compound, space group, system, functional, remark, result
orthorhombic (Pca2_1) Hf₀.₅Zr₀.₅O₂(001) ferroelectric capacitor with N-terminated TiN(111) electrodes at zero bias, -, "8 cation planes thick, ordered alloy, rock-salt TiN strained to fit the film, abrupt single-domain model, polarization counted from cubic fluorite, with 1 O removed for each outermost cation at its top interface, polarized toward the top interface", PBEsol with a finer k-mesh on r2SCAN+rVV10 geometries, the same calculation in HSE06 missed its lab check; an electrode reconstructed, Schottky barrier for electrons ΦBn (P away from the contact) 1.26 eV; φBn at the interface where P points from the film into the electrode 0.50 eV; p-type SBH (polarization away from the interface) 2.73 eV; hole Schottky barrier height with polarization pointing toward the interface 3.49 eV
O vacancy near the interface of amorphous Al₂O₃ on one-layer MoS₂, -, "1.5 Å into the amorphous Al2O3 from interface 1, at a site bonded to 3 Al", HISS, one site in one model; one charge is only metastable; includes a wider rearrangement of the stack; not converged with the cell's size; a charge may be bound only by the small cell; a lower structure may be missing; the same calculation in HSE06 missed its lab check, "Et − EV (+2/+1, ML MoS₂) 3.76 eV"
β-Si3N4, P63/m, "vacancy of N next to interstitial H, on the N site with 3 Si neighbours at a mean 1.74 Å, net spin 0 μB at charge 0 and 1 μB at charge -1, in a metastable form at charge 0", DD-r2SCAN, one charge is never the lowest (negative U), ΔQ (0/-1) 2.58 amu^½ Å; maximum atomic displacement between charge states 0 and -1 0.62 Å
fluorine-passivated Si(100)-2×1 surface with a single F on every dimer atom, -, "O atom (bonded to 2 Si of the surface; one of 2 alike) of reacted RuO4 (split into O2Ru (on Si) and 2 × O (on Si)), coverage 0.85 per nm²", PBEsol ΔSCF on r2SCAN+rVV10 geometries, not checked against measurements; other products may be lower, O 1s binding energy minus that of O bonded to Ru in gaseous RuO₄ -1.66 eV
amorphous In-Ga oxide (In:Ga = 1:1), -, "mean spectrum of 64 random O atoms, defect-free, 1 eV broadening, energy scale calibrated to ZnO's measured peak", LAK with a full core hole on r2SCAN geometries, not checked against measurements; a learned potential made the glass, peak absorption cross section at the oxygen K edge (1st peak out of 2) 0.90 Mb; maximum cross-section σ_max of O K-edge absorption peak 2 of 2 0.75 Mb
"Be+Ti co-substituted rocksalt AlN (cation-site fractions: 16.7% Be, 16.7% Ti)", -, "stress-free, one quasi-random Al32Be8Ti8N48 cell", r2SCAN+rVV10, this method missed its lab check, energy relative to the wurtzite phase 222.8 meV per formula unit
amorphous phase of In-Ga-Zn-O with 1:3:6 cation stoichiometry, -, "Zn atom (bonded to 4 O at 1.93 to 2.09 Å), defect-free, quenched sample 5", r2SCAN with semicore states, such values missed their lab check; a learned potential made the glass, electric quadrupole interaction constant C_Q(⁶⁷Zn) 13.8 MHz
"reaction in which H₃PO₄ cleaves the Sn–N bond of Sn(OH)₃-NHSn(OH)₃, a model fragment of an oxidised tin nitride surface, in an aqueous medium", -, "3 further explicit waters, etchant at 1 mol/L, a path on which the metal first binds the new group", ωB97M-V/SMD//B3LYP-D4, "this method missed its lab check; includes the metal's uptake of water; the metal may hold too few waters; forms with a further bridge, which can be much lower, were left out", "electronic complexation energy (reactant complex minus separated reactants) -195.0 kJ/mol; ΔE_elec of TS1 (Sn–O formation, H transfer) vs. separated reactants -186.7 kJ/mol; electronic energy of the exit-channel complex relative to the separated-reactant asymptote -241.6 kJ/mol"
monoclinic ZrO2, P21/c, "Ta on Zr's site next to a vacancy of O, charge 0, spin 1/2, on the O site with 4 Zr at a mean 2.21 Å, about C1 symmetry, nucleus: Zr with 6 O at 2.08 to 2.22 Å, 3.34 Å from the atom with the most spin", DD-PBE0 on HSE06 geometries, hardly checked against measurements for such a metal; the isotropic part lacks core polarization, ⁹¹Zr anisotropic hyperfine coupling constant b (A∥ = a + 2b) -2.68 MHz
cubic OsSi, Pm3̄m, "isolated 1.03 nm thick (100) slab, 7 atomic layers, both faces Si-terminated", DFT-r2SCAN, "magnetic here, unlike the bulk, perhaps spuriously; functionals differ widely on its moments", largest local magnetic moment on any atom 0.19 μ_B; algebraically smallest magnetic moment on any atom (largest moment defined as positive) 0.01 μ_B; signed sum of atomic magnetic moments in the 7-atom cell 0.78 μ_B
zinc-blende BN, -, "boron-on-nitrogen antisite (B_N), net spin 0 μB at charge +4 and 1 μB at charge +3", HISS + one-dimensional multiphonon theory with HSE06 coupling, "one charge is never the lowest (negative U); an unsure charge correction; the repulsion is overstated; such values missed their lab check badly, and real capture can be far faster", σp(T = 300 K) for direct multiphonon capture of a hole at a defect of charge +3 1.1e-23 cm²
silicon monovacancy near the interface of SiO₂ with the (111) face of silicon, -, "1.5 Å into the Si from interface 2, at a site bonded to 4 Si, Fermi level at the VBM of Si, against Si", HISS, one site in one model; includes a wider rearrangement of the stack; the carrier is trapped on other atoms nearby; not checked against measurements, E^f (q = -1) 5.20 eV
rock-salt MgO, -, "magnesium vacancy neighboring substitutional scandium on the magnesium site (V_Mg–Sc_Mg), charge 0, spin 1/2, about Cs symmetry, nucleus: O with 6 Mg at 2.08 to 2.14 Å, 2.93 Å from the atom with the most spin", DFT-HSE06, "HSE06, which gave the structure, may spread the hole too far", p contribution to the site's PAW-sphere spin magnetisation 0.027 electrons
monoclinic (P21/c) Hf0.5Zr0.5O2 with K on 6.25% of the cation sites and compensating vacancies on 4.69% of the O sites, -, "stress-free, one quasi-random Hf15Zr15K2O61 cell", HSE06 on r2SCAN+rVV10 geometries, not checked against measurements; a more distorted form of the stress-free polar phase is lower, "top of the occupied states relative to that of the polar Pca2_1 phase, anion-aligned -0.04 eV; E_CBM − E_CBM(polar Pca21 phase), aligned at the anions 0.09 eV"
amorphous phase of In-Ga-Zn-O with 3:2:1 cation stoichiometry, -, "Ga atom (bonded to 5 O at 1.88 to 1.99 Å), defect-free, quenched sample 4", r2SCAN with semicore states, such values missed their lab check; a learned potential made the glass, gallium-71 quadrupolar coupling C_Q 26.8 MHz
reaction of the SnO₂ model cluster Sn(OH)₃-OSn(OH)₃ with two molecules of HF in water that breaks the Sn–O bond, -, "3 further explicit waters, etchant at 1 mol/L, its parts already together, a path on which the metal first binds the new group", ωB97M-V/SMD//B3LYP-D4, "this method missed its lab check; includes the metal's uptake of water; the metal may hold too few waters; forms with a further bridge, which can be much lower, were left out", "G_rel of the second TS (H transfer and Sn–F bond formation, 25 °C, zero at the isolated reactants) -102.9 kJ/mol"
"hydroxylated (101) surface of α-cristobalite SiO₂, 4.9 OH nm⁻², all single silanols", -, "reaction O-WCl4* + NH3 → O-WCl3(NH2)* + HCl (co-reactant's ligand exchange; following O-H* + WCl5 → O-WCl4* + HCl; the grafted W is bonded to one O and one OH of the surface), 1.63 nm² cell", rev-vdW-DF2//r2SCAN+rVV10, r2SCAN+rVV10 missed its lab check on barriers; a lower path may exist; the saddle may be that of another motion, "ΔE‡ (from the adsorbed state) 1.53 eV; relative energy of the transition state (zero = separated reactants) -0.05 eV; reverse activation barrier measured from the adsorbed final state 0.30 eV; overall barrier height, largest energy difference between any state and a later, higher one, counting desorption 1.71 eV"
HfSiO4, I41/amd, "B on Si's site next to N on O's site, charge -1, spin 1/2, about Cs symmetry, nucleus: N with 1 B at 1.55 Å and 2 Hf at 2.18 to 2.24 Å, part of the defect and with the most spin", DD-PBE0 on HSE06 geometries, -, ¹⁴N isotropic hyperfine coupling constant 24.6 MHz; nitrogen-14 anisotropic hyperfine parameter (A∥ − a)/2 38.9 MHz; e²Qq/h (¹⁴N) 5.91 MHz; spin-up minus spin-down electron count in the atom's Voronoi cell 0.876 electrons
bare Pd(111) surface, -, "ordered monolayer of the carboxylic acid C5H10O2 (R-COOH → RCOO* + ½ H2, R = butyl), 3.81 molecules per nm², 1 per cell", rev-vdW-DF2, not checked against measurements; r2SCAN+rVV10's magnetism here may be an artefact, "per-molecule reaction energy ΔEr (from the uncoated surface and gaseous reactant, ΔEr < 0 favorable) -0.62 eV; areal reaction energy ΔE/A (uncoated surface and gas as reference, ΔE < 0 favorable) -2.4 eV/nm²; substrate workfunction (WF) before SAM deposition 5.60 eV"
zinc-blende GaP, F-43m, "Cr on Ga's site, charge 0, spin 3/2, about C3v symmetry, nucleus: P with 3 Ga at 2.35 Å and 1 Cr at 2.38 Å, 2.38 Å from the atom with the most spin", DD-PBE0 on HSE06 geometries, the isotropic part lacks core polarization, isotropic ³¹P hyperfine coupling constant -10.7 MHz; ³¹P anisotropic hyperfine coupling constant b (A∥ = a + 2b) 2.34 MHz
"Si-rich hydrogenated amorphous silicon nitride (a-SiN:H, 13 at.% H, Si₅₂N₅₆H₁₆ supercell)", -, "reaction Si-N + HCl → Si-Cl + H-N of one molecule with one Si-N bond, at one 1.75 Å bond picked as typical, with the attacked Si bonded to 1 H and 3 N, and the leaving N to 3 Si at angles of 108° and 133° to the bond, at the transition state", r2SCAN+rVV10, the glass is a bond-switching model; the highest of 2 saddles, q_Bader(attacked Si) 2.97 e; Bader charge on the leaving N atom -2.10 e; Bader charge of the molecule-derived Cl -0.59 e; net Bader charge on the transferring H 0.41 e
"fluorinated wurtzite ZnO(0001), with 5.6 bridging F per nm²", -, "etch step *ZnF2 + *O + HF(g) + H2O(g) → *ZnF2-F + *O-H + H2O(g), where F is shared with Zn and Zn (HF splitting its H-F bond over ZnF2 and O, with H2O as the proton's relay), 1.08 nm² cell", ωB97M-V//r2SCAN+rVV10, not checked against measurements; a higher saddle may lie on the way; other bonds change too; the barrier may be largely the molecule's release from another site; the polar slab has an unscreened field, "maximum energy climb along the path through desorption, from any state to a later one 1.33 eV"
molecular N₂ at an interstitial site in a-In-Zn-O (In:Zn atomic ratio 2:1), -, mean over sites beside voids, DD-PBE0, a learned potential made the glass; not checked against measurements; a lower hop is often missed; one hop doesn't show how mobile it is, "lowest Em (single N₂ hop, q = 0) 1.28 eV"
polar orthorhombic HfO₂ (space group 29) with cation-site Y at 6.25% and compensating O vacancies on 1.56% of the O sublattice, -, "(001) film at +2% biaxial strain, one quasi-random Hf30Y2O63 cell, uniform polarization reversal with oxygen crossing the cation planes, through Pbcm", HSE06 on r2SCAN+rVV10 geometries, -, calculated Eg (at the transition state) 4.7 eV
cubic OsAl, Pm3̄m, substitutional titanium on the aluminum site (Ti_Al), RPBE on r2SCAN geometries, not checked against measurements, solution energy of Ti relative to bulk Ti and bulk Al -0.85 eV
polar orthorhombic HfO₂ (space group 29) with cation-site Al at 12.5% and compensating O vacancies on 3.12% of the O sublattice, -, "clamped to the polar phase's (001) plane at +2% biaxial strain, in its own lowest orientation, one quasi-random Hf28Al4O62 cell", DFT (LDA), not checked against measurements; the best-oriented polar phase is strongly distorted, smallest pseudocubic lattice constant 4.889 Å; bpc (apc ≤ bpc ≤ cpc) 5.035 Å; longest pseudocubic lattice constant 5.286 Å
reactant-complex minimum on the gas-phase potential energy surface for the protolysis ReF₆ + HN(CH₃)₂ → Re(N(CH₃)₂)F₅ + HF, -, doublet, ωB97X-D3(BJ), -, Re–F distance (bond broken in the reaction) 1.89 Å; Mayer bond order of the reaction's scissile Re–F bond 0.89; H–N distance (bond broken in the reaction) 1.02 Å; Mayer bond order of the reaction's scissile H–N bond 0.94; distance between the Re and N atoms that become bonded in the reaction 2.24 Å; Mayer bond index of the Re-N bond that the reaction creates 0.61
reaction Co(tmeda)(C2H4)Cl* → Co(tmeda)Cl* + C2H4* on Co(0001), -, tmeda: tetramethylethylenediamine, harmonic transition-state theory on optB88-vdW//rev-vdW-DF2, "the same calculation in rev-vdW-DF2 missed its lab check on barriers; a bond is so stretched that an adsorbate may be little more than its pieces; only an estimate, as no saddle converged", "log10(k1/s⁻¹), forward step, T = 200 °C 11.0; log10(k1/s⁻¹), forward step, T = 300 °C 11.2; log10(k1/s⁻¹), forward step, T = 400 °C 11.4"
"rearranged form of amorphous Ta2O5 with OH, after adsorbing 4.7 HCl per nm²", -, "reaction HCl(g) → HCl(surface, split or whole), 1.27 nm² cell", rev-vdW-DF2//r2SCAN+rVV10, "not checked against measurements; a rebuilt layer, which a real surface needn't reach; one patch of a glass that a learned potential made; the starting surface has a lower form", "coverage-averaged reaction energy, 0 → this coverage -0.92 eV; avg. reaction energy, initial coverage 3.1 nm⁻², final coverage as stated -0.55 eV"
Mg monomer on Zr(0001), -, -, DFT-PBEsol, the same calculation in r2SCAN+rVV10 missed its lab check on barriers, "Ed (hopping, easiest direction) 0.064 eV"
cubic AlAs, F4̄3m, "in shear on (111) along [-1-12], other stresses relaxed", DFT-r2SCAN, past the first instability in r2SCAN, ΔV/V0 at shear strain γ = 31.5% -1.3 %; ΔV/V0 at shear strain γ = 35% -1.5 %
wurtzite GaN with Be on 12.5% of the cation sites and Sn on 12.5% of the cation sites, -, "stress-free, one quasi-random Ga36Be6Sn6N48 cell, uniform polarization reversal through the layered hexagonal structure", HSE06 on r2SCAN+rVV10 geometries, -, calculated Eg (at the transition state) 1.7 eV